Computed values

HSE12s gives Fe5Co in P2/m, #10 (remark: doubtful: the cell isn't fully relaxed) a calculated bandgap energy of 0.0 eV.